DFT (r2SCAN) predicts that cubic spinel zinc gallium oxide has a maximum eigenvalue of the hole effective-mass tensor of 2.07 m_e, a VB1–VB2 splitting at the VBM of 0.37 eV, a closest approach in energy of the next band to the lowest conduction band in the vicinity of the CBM of 3.52 eV and a minimum VB1–VB2 splitting over states near the VBM of 0.00 eV.